(0001)-oriented wurtzite-type AlN between Ru(0001) electrodes at zero bias, 8 cation planes thick, hcp Ru strained to fit the film, abrupt single-domain model, with 1 N added for each outermost cation at its top interface, at the bottom electrode
functional: PBEsol on r²SCAN+rVV10 geometries
remark: the same calculation in r2SCAN+rVV10 missed its lab check; includes any change in the interface's bonding
change in the electron barrier on polarization switching (pointing away from the electrode minus toward it): -0.11 eV

hydroxylated wurtzite ZnO(10-10) with 3.0 terminal OH, 3.0 bridging OH and 3.0 H2O per nm², F atom (in F5W; bonded to W; accepting an H bond from O; one of 4 alike) of the adsorbed product of the step O-H* + WF6 → O-WF5* + HF, 0.75 nm⁻² coverage
functional: HSE06 ΔSCF on r²SCAN+rVV10 geometries
remark: its lab check passed, but had no case like this; the product may have lower forms; less sure, as electrons probably drifted into a level that the hole pulls down
core-level F 1s binding energy (from the vacuum level of the adsorbate-free surface, calibrated to one measured line): 690.83 eV

interstitial H near the Si3N4/GaN(1-100) interface, 5.8 Å into the GaN from interface 2, bonded to 1 Ga + 1 N at charge +1, bonded to 3 Ga at charge -1
functional: TASK
remark: one site in one model; one charge is only metastable; the H stays a proton, with its electrons on the stack's own atoms; the same calculation in HSE06 missed its lab check
transition level above valence band of GaN (+1/0): 3.29 eV

acac ligand detachment from Ru(acac)3* to give Ru(acac)2* + acac* on Ru(0001) with O preadsorbed at 5.0 × 10¹⁴ atoms/cm², 1.59 nm² cell, acac: acetylacetonate
functional: harmonic transition-state theory on RPBE//rev-vdW-DF2
remark: the barrier may be far too high, as the path may not begin at the reactant's lowest pose; any barrier to entering the layer is left out; DFT didn't follow the whole path; may be too fast, as any rise to the separated fragments isn't counted
log10 of the reaction probability per collision from the gas (300 °C, if the layer doesn't block it): -36.2

clean ZrN(100) surface, ordered monolayer of the amine C8H19N (R-NH2 → RNH2*, R = octyl), surface density 3.18 molecules per nm², 1 in each cell
functional: rev-vdW-DF2
number of gauche bonds in the tails: 0 per cell
mean number of bonds to the surface: 1 per molecule
bond length from the molecule's N to the surface's Zr: 2.45 Å

rutile GeO2 (P42/mnm) with a 6.25% Ce fraction on the Ge sublattice (2.2×10²¹ cm⁻³), neutral dopants in periodic images, cell of undoped host at r2SCAN, D2h, no SOC
functional: r2SCAN
remark: not checked against measurements; another form is close in energy, and other methods may prefer it
calculated mean energy of the Ce f level in the gap (above the valence band edge): 2.68 eV
calculated bottom of the Ce f level in the gap (above the valence band edge): 2.68 eV
calculated top of the Ce f level in the gap (above the valence band edge): 2.68 eV
filling of the Ce f level in the gap: 0.0 %
share on Ce of the Ce f level in the gap: 99 %

α-quartz SiO2 in P3221, Ga on Si's site next to interstitial K, in its lowest form at each charge
functional: HSE06
remark: not checked against measurements
transition level above valence band (+1/0): 0.61 eV

reaction Ni(dmap)* + H* → Ni* + Hdmap* on Al-terminated Ni2Al3(10-11), Hdmap: 1-dimethylamino-2-propanol, dmap: 1-dimethylamino-2-propoxide
functional: harmonic transition-state theory on optB88-vdW//rev-vdW-DF2
remark: the same calculation in rev-vdW-DF2 missed its lab check on barriers; the saddle is only one stage's, and another may be higher; DFT didn't follow the whole path
log10 of the forward rate constant in s⁻¹ (200 °C, per site at unit coverages): -11.0
log10 of the forward rate constant in s⁻¹ (300 °C, per site at unit coverages): -6.7
log10 of the forward rate constant in s⁻¹ (400 °C, per site at unit coverages): -3.8
log10 of the backward rate constant in s⁻¹ (300 °C, per site at unit coverages): 12.2

elementary step *SiBr3CH3 → *SiBr2CH3 + *Br on tetragonal-phase MoSi2(110) with mixed Mo/Si termination
functional: optB88-vdW//rev-vdW-DF2
remark: the same calculation in rev-vdW-DF2 missed its lab check; further bonds break past the saddle
activation barrier from the adsorbed reactant: 0.41 eV
energy of the transition state relative to the gas-phase reactant: -1.92 eV

ZrO2 in the polar orthorhombic Pca2_1 structure with N substituted on 3.12% and Cl on 3.12% of the anion sites, fully relaxed Zr32O60N2Cl2 supercell, single-domain, x_1 along the long axis and x_3 along P, with P referenced to fluorite
functional: r2SCAN
remark: not checked against measurements
elastic constant C44: 80 GPa
elastic constant C55: 77 GPa
elastic constant C66: 112 GPa

amorphous In2O3, O atom (bonded to 3 In; 3.86 Å from the defect) at interstitial H (charge -1; as a hydroxyl; nearest metals In at 2.5 Å, In at 2.7 Å, In at 2.8 Å, In at 2.9 Å and In at 2.9 Å)
functional: r2SCAN
remark: not checked against measurements; a learned potential made the glass; it may ionize in a larger cell; metals trap two of the electrons, and in HSE06 such forms are almost never as stable as charge +1; includes a lasting rearrangement of the glass; without the cell's charged background, about 0.2 eV higher per unit of positive charge; with the core hole its sign may differ
initial-state O 1s binding-energy shift (relative to its element's mean in the defect-free film): -0.40 eV
initial-state O 1s binding-energy shift (relative to the same atom without the defect): 0.04 eV

amorphous 1:4:1 indium-gallium-zinc oxide, O atom (neighbours Ga at 1.82 Å (which has 4 O), In at 2.17 Å (6 O), Ga at 2.24 Å (5 O); 3.92 Å from the defect) at an O vacancy (charge +2; the missing O was bonded to 2 Ga and 1 Zn; nearest metals Ga at 2.2 Å, Zn at 2.5 Å, Ga at 2.9 Å, Ga at 3.0 Å and Ga at 3.2 Å), broadening of 1 eV, energy axis shifted so the ZnO peak matches experiment
functional: LAK with a full core hole on r²SCAN geometries
remark: not checked against measurements; a learned potential made the glass; includes a lasting rearrangement of the glass
peak cross-section of the O K-edge absorption (1st of 4 peaks): 0.62 Mb
peak cross-section of the O K-edge absorption (2nd of 4 peaks): 0.84 Mb
peak cross-section of the O K-edge absorption (3rd of 4 peaks): 1.01 Mb
peak cross-section of the O K-edge absorption (4th of 4 peaks): 0.36 Mb

first transition state in the aqueous cleavage of the Ge-O bond of Ge(OH)3-OSiH3 (a cluster model of SiGe's oxide) by OH⁻, 2 further explicit waters, etchant at 1 mol/L, associative path; at this point: Ge-O forms and H transfer
functional: B3LYP-D4/C-PCM
Ge-O distance (bond to the leaving group): 1.826 Å
magnitude of the imaginary frequency: 105 cm-1
Ge-O distance (forming bond): 2.281 Å
angle between the forming bond and the bond to the leaving group: 173 degrees

*CH3OH → *CH3O + *H on Mo(110) predosed with chlorine to 8.9 atoms nm⁻², surface cell area 1.12 nm²
functional: optB88-vdW//rev-vdW-DF2
remark: not checked against measurements; the layer rearranges into a higher form than its reference, and a lower one may exist
reaction energy (each species adsorbed separately): -0.69 eV

bare Si0.5Ge0.5(100), with buckled dimers (p(2×2)), etch step CH2F2(g) → CH2F (on 1 Ge) + F (on 1 Si) (CH2F2 breaking its C-F bond), 1.22 nm² cell
functional: HSE06-D3(BJ)//r²SCAN+rVV10
remark: its k-points omit Γ, so the gap may be too wide; one random arrangement of the alloy
calculated gap of the thin slab with its surface states (before the step): 0.92 eV
highest occupied level of the slab (before the step, relative to vacuum): -5.42 eV
lowest unoccupied level of the slab (before the step, relative to vacuum): -4.51 eV
calculated gap of the thin slab with its surface states (at the transition state): 0.99 eV
calculated gap of the thin slab with its surface states (with the products adsorbed): 0.85 eV

TiSi in Pnma, cleavage on the (101) plane, FeB-type structure, axes b < c < a, cut between atomic planes 0.38 Å apart, with Ti outermost on both sides
functional: r2SCAN
remark: r2SCAN probably overstates the clean faces' magnetism
rigid separation energy (at a rigid opening of 0.15 Å): 0.137 J/m²
rigid separation energy (at a rigid opening of 0.3 Å): 0.466 J/m²
rigid separation energy (at a rigid opening of 0.45 Å): 0.898 J/m²
rigid separation energy (at a rigid opening of 0.6 Å): 1.370 J/m²
rigid separation energy (at a rigid opening of 0.8 Å): 1.998 J/m²
rigid separation energy (at a rigid opening of 1.05 Å): 2.716 J/m²